amorphous InGaZnO$_{4}$ cooled from the melt at 270 K/ps, O atom (bonded to 1 In, 1 Ga and 1 Zn at 1.87 to 2.07 Å), quenched, defect-free, sample ID 4 by r²SCAN (remark: such values missed their lab check; a learned potential made the glass) → C_Q(¹⁷O) 5.59 MHz, η (EFG) 0.17